Formula; Space group; Functional; Shear modulus (VRH average) [GPa]; Aggregate Young's modulus Y (VRH) [GPa]; C11 [GPa]; C12 [GPa]; C13 [GPa]; C33 [GPa]
Li4AgCuBi2; R3m, no. 160; PET-OMat-S (machine-learned potential); 14.58; 39.16; 75.42; 29.50; 18.70; 89.07